Computed values

Ba3SnO (Imma); r2SCAN+rVV10; ħω_p 0.47 eV; rms band velocity at the Fermi level 3.98 ×10⁵ m/s; λ × ρ0 940 ×10⁻¹⁶ Ω m²; ωp,min 0.46 eV; maximum plasma energy ħω_p 0.48 eV; ρλ along the most favorable axis 913 ×10⁻¹⁶ Ω m²